tetragonal Al3Ti in I4/mmm, Ni dopant on a Ti site by DFT (r2SCAN) -> Ni Bader charge -1.00 e, local magnetic moment on Ni 0.0 Bohr magnetons, relaxation volume -6.3 Å³, shortest nickel-aluminum distance 2.60 Å
the gas-phase dissociative electron attachment e⁻ + HNMe2 → NMe2 + H⁻, parent molecule: dimethylamine by B2GP-PLYP-D3(BJ)//ωB97X-D3(BJ) (remark: not checked against measurements) -> thermochemical threshold at 0 K 3.36 eV
an isolated pair of neutral Na and Pb atoms, lowest electronic state found, spin-unrestricted by scalar-relativistic MP2 (remark: unlike r2SCAN's) -> net number of unpaired spins at a separation of 1 Å 3
dissociation of adsorbed TiNCl2 into adsorbed TiCl2 and adsorbed N on the N/Ti-terminated (100) surface of TiN by optB88-vdW//rev-vdW-DF2 (remark: this method puts whole depositions too far uphill) -> energy of reaction with all species adsorbed separately 2.76 eV
pristine surface of amorphous InGaZnO4, surface O atom (bonded to Ga, Zn and In, and to Ga of the adsorbate; 1.8 Å below the adsorbate-free surface's top heavy atom) beside reacted GaMe3 (split into C2H6Ga (on O) and CH3 (on Ga)), surface coverage 0.86 nm⁻² by r2SCAN on r2SCAN+rVV10 geometries (remark: one small patch, and a learned potential made the glass; other products may be lower) -> Bader charge on O in the ground state -1.30 e, atoms-in-molecules (AIM) charge on O with the core vacancy present and its charge counted -0.82 e
reaction Ru(C2H5)Cp(CO)2(g) + 2 CH3CH(CH3)OH(g) → Ru(s) + 2 CH3C(CH2)OH(g) + 7/2 C2H4(g) + 2 CO(g) by CCSD(T) with measured sublimation enthalpies -> ΔH_298K for the reaction 4.07 eV
a-SiO2 with an OH site density of 4.1 sites/nm², reaction CH3O3S* + H* → MeSO3H at a full inhibitor layer of methanesulfonic acid (bound by MeSO3H + OH* → CH3SO3* + H2O; 3.4 per nm²), in-plane cell area 1.45 nm² by transition-state theory on ωB97M-V//r2SCAN+rVV10 (remark: r2SCAN+rVV10 missed its lab check on layers' densities and losses; one patch of a glass that a learned potential made; the products lie above the transition state; the slab has a lower form) -> Arrhenius Ea of the forward reaction at 250 °C 1.07 eV, log10 of the forward rate constant in s⁻¹ at 250 °C 1.9
bare Co(0001), HfCl4 adsorbed on a full inhibitor layer of acetylacetone (enol) (bound by Hacac → C5H7O2* + ½ H2; 2.7 per nm²), 1.47 nm² cell by r2SCAN+rVV10 -> smallest separation between an Hf atom of the molecule and an H atom of an inhibitor 2.92 Å, z-position of the precursor Hf relative to the top heavy atom of the undisturbed layer 3.0 Å, net charge of the adsorbed molecule by Bader charge analysis -0.01 e
SiF4 adsorbed on fluorinated monoclinic HfO2(001), with 7.6 bridging F per nm², coverage 0.95 per nm², intact by r2SCAN+rVV10 (remark: one of several forms of this termination; the surface is metastable, as it has a lower form; at best metastable, as a reacted form is lower in r2SCAN+rVV10) -> surface preparation energy (distortion to the adsorption geometry) 1.35 eV, deformation energy of the adsorbate 3.27 eV, interaction energy of the deformed adsorbate and surface -5.81 eV, ΔEc,nl on adsorption (nonlocal dispersion term) -0.35 eV, change in zero-point vibrational energy on adsorption 0.02 eV, maximum adsorbate vibrational wavenumber (harmonic approximation) 1023 cm-1
an O vacancy with added 2 F near the interface of amorphous HfO2 on amorphous In3GaZn2O8, 0.0 Å into the amorphous HfO2 from interface 2 by hybrid DFT (HSE06) (remark: one site in one model; includes a wider rearrangement of the stack; a lower structure may be missing; not checked against measurements) -> reaction energy for defect passivation using F2 molecules as source or sink of atoms, Fermi level at the middle of the amorphous In3GaZn2O8 band gap (exothermic negative) -4.65 eV, energy of the passivation reaction with 2 HF that releases H2 (negative = exothermic), EF at midgap of amorphous In3GaZn2O8 1.16 eV
IrO2⁻ formation by electron attachment to gas-phase IrO2I with loss of a neutral iodine atom by r2SCAN-D4//ωB97X-D3(BJ) (remark: not checked against measurements) -> thermochemical threshold at 0 K -0.65 eV
gaseous HfMeCl2⁻, anion of: dichloro(methyl)hafnium by ωB97M-V//ωB97X-D3(BJ) -> ground-state spin multiplicity (2S + 1) 1